We ran optB86b-vdW on Mg$_4$La$_2$ZnHg$_3$ in Amm2 (remark: doubtful: it includes the strain energy of another functional's geometry) and found that its mixing energy relative to Mg$_2$LaZn$_2$ and Mg$_2$LaHg$_2$ in the I4/mmm structure is -0.250 meV atom⁻¹.